Computed values

At the r²SCAN+rVV10 level, NbAg$_{2}$RbBr$_{8}$ [P-1] shows a conduction-band effective mass of 0.91 m_e.
According to r²SCAN+rVV10, C$_{10}$H$_{12}$N$_{2}$NiO$_{6}$S$_{2}$ [P-1] has a conduction-band effective mass of 7.70 m_e.
According to r²SCAN+rVV10, AuCsP [Cmce] has a conduction-band effective mass of 0.66 m_e.
At the DFT (r2SCAN) level, lithium rhodanide [Pnma] shows a conduction-band effective mass of 2.00 m_e.
According to r²SCAN+rVV10, AgRbBrF [P-6m2] has a conduction-band effective mass of 0.32 m_e.
At the r²SCAN+U level, manganese niobate [Pbcn] shows a conduction-band effective mass of 13.00 m_e.
According to DFT (r2SCAN), Cm$_{2}$O$_{2}$Se [P-3m1] has a conduction-band effective mass of 0.75 m_e.
At the r²SCAN+rVV10 level, K6WP4 [P63mc] shows a conduction-band effective mass of 2.60 m_e.
According to DFT (r2SCAN), tripotassium vanadate [I-42m] has a conduction-band effective mass of 1.60 m_e.
According to DFT (r2SCAN), Zn8O2(BO3)3(OH)3 [R32] has a conduction-band effective mass of 0.44 m_e.
At the r²SCAN+rVV10 level, C$_{20}$H$_{32}$Ag$_{2}$N$_{6}$O$_{6}$P$_{2}$ [P-1] shows a conduction-band effective mass of 8.00 m_e.
At the r²SCAN+rVV10 level, C$_{6}$H$_{2}$Cl$_{3}$OTl [C2/c] shows a conduction-band effective mass of 1.30 m_e.
According to r²SCAN+rVV10, C13H11Br2NO3S2 [P-1] has a conduction-band effective mass of 9.40 m_e.
According to r²SCAN+rVV10, C$_{8}$H$_{8}$N$_{2}$Br$_{2}$ [C2/m] has a conduction-band effective mass of 1.40 m_e.
According to r²SCAN+rVV10, PuIBrF [R3m] has a conduction-band effective mass of 19.00 m_e.
According to DFT (r2SCAN), ScMgCsF$_{6}$ [Imma] has a conduction-band effective mass of 7.80 m_e.
At the r²SCAN+rVV10 level, MnYCsSe$_{3}$ [Cmcm] shows a conduction-band effective mass of 2.50 m_e.
At the DFT (r2SCAN) level, PdNa$_{2}$S$_{8}$O$_{26}$ [P2$_{1}$/c] shows a conduction-band effective mass of 45.00 m_e.
At the r²SCAN+rVV10 level, HgCs$_{2}$SBr$_{6}$ [I4/mmm] shows a conduction-band effective mass of 0.48 m_e.
At the DFT (r2SCAN) level, Ca$_{2}$BaF$_{7}$ [C2/m] shows a conduction-band effective mass of 17.00 m_e.
At the DFT (r2SCAN) level, lutetium trifluoride [Pm-3m] shows a conduction-band effective mass of 0.63 m_e.
At the DFT (r2SCAN) level, ZnAg$_{2}$KF$_{5}$ [Immm] shows a conduction-band effective mass of 0.51 m_e.
According to DFT (r2SCAN), YAgS$_{2}$O$_{8}$ [R-3] has a conduction-band effective mass of 0.75 m_e.
According to DFT (r2SCAN), NdTbO$_{2}$CN$_{2}$ [P3m1] has a conduction-band effective mass of 0.85 m_e.